1. Ni2P2S3Se3 (R3): r²SCAN+rVV10 V/N 20 A^3/atom
2. α-InCuSe2, (001)-plane biaxial strain: -0.75%: DFT (PBEsol) energy relative to the unstrained structure 0.563 meV/atom, direction-averaged in-plane stress σ_ip (positive for tension) -0.473 GPa
3. Zn4CuMgO6 (P3m1, #156), (0001)-plane biaxial strain: -3%: MACE-MPA-0 (machine-learned potential) V/N 12 A^3/atom
4. Hf2BaSrO6 (P4/mmm, #123), uniaxial strain ε = -1% along [110]: DFT (LDA) calculated electronic band gap 3.5 eV
5. GaAlPSb (Pmm2), +6.75% shear strain between [010] and [001]: DFT (PBEsol) energy relative to the unstrained structure 15.64 meV/atom, σ_shear 3.049 GPa
6. GeSi3O8 (P3): PBE0 calculated electronic band gap 7.5 eV
7. HfPtSi (Pnma), +1.5% uniaxial strain along [001]: PET-OMat-S+D3(BJ) (machine-learned potential) energy relative to the unstrained structure 3.157 meV/atom, applied uniaxial stress (σ > 0 for tension) 4.251 GPa
8. V5O12 (C2), on the lattice of Nb5O12: DFT (r2SCAN) net spin moment 0.1 μ_B/atom
9. CuNiCo10 (P3m1, #156): DFT (LDA) average DOS within approximately ±0.4 eV of the Fermi level 1.035 states/eV per atom, electron spin polarization in an energy window around E_F -49.48 %, maximum atom-resolved spin moment 1.649 μ_B
10. Sn2SeTe (P4/mmm): DFT (r2SCAN) min. optical phonon freq. at Γ (imag. as negative) -78.13 cm-1
11. CuAu-ordered Al0.5Ga0.5As (P-4m2, #115): PBEsol+D3(BJ)+SOC calculated electronic band gap 1.0 eV
12. MgB2HfO6 (R-3, #148): GW (G0W0@PBE) calculated electronic band gap 7.5 eV
13. Li2TaNbO6 (C2/c): DFT (PBE) theoretical density 5.085 g/cm^3, average distance from each atom to its closest neighbor 1.983 Å, unit-cell edge length a 5.099 Å, cell length b 9.722 Å, c-axis lattice parameter 10.29 Å, interaxial angle β in the conventional cell 100.6 deg
14. AgCsO (I4/mmm, #139): HSE06@PBE calculated minimum direct energy gap 2.945 eV
15. V2Mn4O9 (P-3c1, #165): PBE+U unit-cell edge length a 5.256 Å, c-axis lattice parameter 14.04 Å
16. half-Heusler NiDySb: DFT (PBEsol) average DOS within approximately ±0.2 eV of the Fermi level 2.885 states/eV per atom, ⟨v_F⟩ 0.389 10⁵ m/s, electron spin polarization in an energy window around E_F -95.69 %, maximum atom-resolved spin moment 4.742 μ_B
17. MnMgSe2 (P-4m2, #115), under 1.5 GPa: DFT (r2SCAN) net spin moment 0.0 μ_B/atom
18. GaIn2P3 (Imm2, #44), uniaxial strain ε = +1.6% along [010]: DFT (PBE) electron effective mass 0.07 mₑ
19. AlCoPtNi (Pmm2): DFT (PBEsol) V/N 12 A^3/atom
20. WS2, ultrathin sheet, uniaxial strain of -0.5% parallel to the shortest primitive vector: DFT (r2SCAN) energy relative to the unstrained structure 0.407 meV/atom, σ_2D (uniaxial, tensile positive) -0.756 N/m
21. ordered K0.5Li0.5Te (P6_3/mmc, #194), under 1.5 GPa: PET-OMAD-S (machine-learned potential) min. optical phonon freq. at Γ (imag. as negative) -31.13 cm-1
22. Zr2LaKO6 (Amm2, #38): SCAN V/N 14 A^3/atom
23. SnMgO2 (Imma, #74): PBE+D3(BJ) V/N 16 A^3/atom
24. VTi3O8 (Cmmm, #65), relaxed from Cmmm structure 1: DFT (LDA) net spin moment 0.1 μ_B/atom
25. In2PAs (Pm), +1% biaxial strain in the (001) plane: SevenNet-l3i5 (machine-learned potential) V/N 28 A^3/atom
26. TiW (Pm-3m), +2.4% uniaxial strain along [111]: DFT (PBEsol) V/N 16 A^3/atom
27. CoFe3B4 (Pm, #6), (001)-plane biaxial strain: -0.75%: DFT (PBE) longest center-to-vertex distance in the Co coordination polyhedron 2.137 Å, strain along the (001) plane normal 0.871 %
28. Al4Ag (I4/mmm, #139): DFT (PBEsol) V/N 16 A^3/atom
29. HfZr3O8 (Immm): DFT (PBE) V/N 13 A^3/atom
30. Sn2CoAg5 (Pmm2, #25), under 2.5 GPa: DFT (PBE) net spin moment 0.2 μ_B/atom
31. YCl3 (P63/m), at 2 GPa: HSE06@PBE calculated electronic band gap 5.6 eV
32. Re3MoO12 (P4/mmm): DFT (PBEsol) E_form -1.7 eV atom⁻¹